Y2Rh3Si (P63/mmc); optB88-vdW (remark: doubtful: it includes the strain energy of another functional's geometry); formation energy: -0.88 eV per atom
GaB2N3 (Amm2); mTASK; theoretical band gap: 5.05 eV
ordered Sn0.25Ge0.3125Si0.4375 (No. 8), point defect C(Si) (site 1 of 7), 1-in-14 replacement; r²SCAN; lattice constant a: 27.47 Å; lattice constant b: 4.040 Å; lattice constant c: 7.016 Å; mean distance from the doped site to its 4 nearest neighbours: 2.192 Å; change in volume per atom: -3.192 %
SrYCuSe3 (No. 11); PET-OMat-S (machine-learned potential); shear modulus (Hill average): 25.29 GPa; Young's modulus (Hill average): 64.29 GPa; Poisson's ratio (Hill average): 0.271; longitudinal speed of sound in a polycrystal: 3.960 km/s; transverse speed of sound in a polycrystal: 2.219 km/s; elastic Debye temperature: 249.1 K
Na2ZrTeO6 (R-3), (11-20) surface, 11.1 Å film; HSE; surface energy: 1.35 J/m²
RbLiMoO4 (rubidium lithium molybdate) (No. 173); GGA-PBEsol; volume: 17.9 Å³ per atom
C14 Nb2Ni3Si; HSE; density of states within about 0.4 eV of the Fermi level: 0.941 states/eV per atom
MoSSe (No. 156), point defect Bi(Se) (site 3 of 3), 1-in-12 replacement; r²SCAN+D3(BJ); substitution energy: 2.27 eV